Calculated properties

r2SCAN predicts that a neutral Kr interstitial in Ba3Ga2 in P4/mbm (30-atom cell) has a max. displacement of host atoms of 0.613 Å.

PBEsol predicts that Sr3Au2Sn in P4/mmm has a mean atomic volume of 28.1 Å³ per atom.

HISS gives Ta3Cu2Al3 in P3m1 a density of electronic states g(E) within roughly 0.2 eV on either side of the Fermi level of 0.287 states/eV per atom.

PBEsol gives the (10-10) surface of La6In2Sb in P-62m (22.6 Å film) a density of electronic states g(E) within roughly 0.2 eV on either side of the Fermi level of 1.472 states/eV per atom.

SOGGA11 predicts that a neutral vacant Sb site (Vac_Sb) (site 1 of 3) in Sr2CaPd3Sb4 in P-4m2 (30-atom cell, chemical potentials of the pure elements) (remark: doubtful: it includes the strain energy of another functional's geometry) has a formation enthalpy of 1.20 eV.

HISS predicts that MnC2O6 in R-3 has a largest atomic spin magnetic moment of 2.842 μB.

HLE16 gives Cr on the Ga site (Cr_Ga) in zinc-blende GaP (site fraction 1/27) a computed largest energy gap near the Fermi level of 1.424 eV and a computed highest occupied to lowest unoccupied eigenvalue gap of 0.000 eV. Experiment gives undoped GaP (sphalerite, F-43m) a band gap of 2.35 eV (298 K).

r²SCAN+D3(BJ) gives NbSnSe4 in C2/m a ΔE_f of -0.64 eV/atom.

r2SCAN gives Cr substituting for Mn in YMn2Si2 in I4/mmm (1 in 10) a density of electronic states g(E) within roughly 0.4 eV on either side of the Fermi level of 0.554 states/eV per atom, a DOS spin polarization near E_F of -25.50 %, a total spin magnetic moment of the cell of 22.91 μB and a largest atomic spin magnetic moment of 2.591 μB.

PBEsol predicts that a neutral vacant Mg site (Vac_Mg) (site 2 of 2) in MgCdZnSe3 in P3m1 (calculated in a cell of 48 atoms) has a computed largest energy gap near the Fermi level of 1.018 eV and a computed highest occupied to lowest unoccupied eigenvalue gap of 0.000 eV.

HSE06 gives the (11-20) surface of CsRbLa2O4 in P-6m2 (7.4 Å film) an average nearest-neighbor distance ⟨d_NN⟩ of 2.411 Å, a film thickness (nucleus to nucleus) of 7.358 Å and a closest atom–atom distance of 2.213 Å.

PBEsol+DMFT predicts that MnFeCo3Ni3 in C2/m has a largest persistent d-electron local moment in the paramagnet of 2.917 μB and a largest unscreened (instantaneous) d-shell local moment of 3.239 μB.

HSE06 predicts that ZrMo2SiC4 in P3m1 has a density of electronic states g(E) within roughly 0.4 eV on either side of the Fermi level of 0.256 states/eV per atom.

MACE-MPA-0 (machine-learned potential) predicts that Au on the Hf site (Au_Hf) in HfSe3 in P21/m (site fraction 1/8) (remark: doubtful: it includes the strain energy of another functional's geometry) has a ΔE_sub of 5.28 eV.

PBEsol gives a (100) slab of BaPd2GeAs in I4/mmm (t_film = 4.4 Å) a vacuum work function of 3.61 eV.

r²SCAN+SOC predicts that Cd on the In site (Cd_In) in Yb2InGe2 in P4/mbm (site fraction 1/6) (remark: doubtful: the average over energy may be far from the value at the Fermi level itself, and can even change the other way) has a density of electronic states g(E) within roughly 0.4 eV on either side of the Fermi level of 3.905 states/eV per atom.

vdW-DF2 gives a (010) slab of Tl4SSe in C2/m (t_film = 6.5 Å) a CBM depth below vacuum of 3.80 eV.

rev-vdW-DF2 predicts that Au5SnAs2 in Immm has a density of electronic states g(E) within roughly 0.4 eV on either side of the Fermi level of 0.388 states/eV per atom.

PBEsol predicts that BaAgBiTe3 in P21/m has a bulk modulus K of 32 GPa.

HSE06 predicts that a (10-10) slab of Pb5CdS6 in P-3m1 (t_film = 7.1 Å) has a computed direct band gap of 1.582 eV.

MACE-MPA-0 (machine-learned potential) gives MnPt2Pd6 in C2/m (remark: not the ground state) a ΔE_f of -0.15 eV/atom.

HSE06 gives In on the Hg site (In_Hg) in Ag2HgSnS2Te2 in C2 (site fraction 1/4) a computed largest energy gap near the Fermi level of 0.418 eV and a computed highest occupied to lowest unoccupied eigenvalue gap of 0.000 eV.

r2SCAN gives Au on the Pt site (Au_Pt) (site 2 of 3) in V4MoPt5 in P4/mmm (with 20% gold) a unit-cell parameter a of 2.696 Å, a c of 19.88 Å, a mean distance between the dopant and its 12 nearest neighbours of 2.810 Å and a lattice volume change on a per-atom basis of 1.556 %.

v2-sregTM gives a (110) slab of TiNbMoAl in P4mm (t_film = 6.9 Å) a vacuum work function of 4.66 eV.

r2SCAN gives a (010) slab of ZrMo2B4 in Immm (t_film = 8.2 Å) a vacuum work function of 4.51 eV.

HSE06 gives a neutral Y-on-Au antisite (Y_Au) in Ba2YAuO6 in Fm-3m (calculated in a cell of 40 atoms) (remark: doubtful) a computed largest energy gap near the Fermi level of 2.957 eV.

LDA gives Ti on the Mn site (Ti_Mn) in CrMn2Si in Fm-3m (site fraction 1/16) (remark: doubtful: it includes the strain energy of another functional's geometry) a ΔE_sub of 0.60 eV.

r2SCAN predicts that a neutral Nb-on-vanadium antisite (Nb_V) in Ta4Nb3V in P4/mmm (calculated in a cell of 32 atoms) has an average outward breathing displacement of the defect's nearest neighbours of 0.043 Å and a max. displacement of host atoms of 0.043 Å.

r2SCAN gives PtGaSi in P4/nmm a density of electronic states g(E) within roughly 0.4 eV on either side of the Fermi level of 0.315 states/eV per atom.

r2SCAN predicts that Al7P4As3 in R3 has a mean atomic volume of 21.5 Å³ per atom.

HSE06 gives the (001) surface of Pb2RuBiO6 in P21/c (16.6 Å film) (remark: not the ground state) an ionization energy of 5.20 eV.

LDA gives W substituting for Mo in ZrMoSi in Pnma (12.5% W) a density of electronic states g(E) within roughly 0.4 eV on either side of the Fermi level of 0.479 states/eV per atom.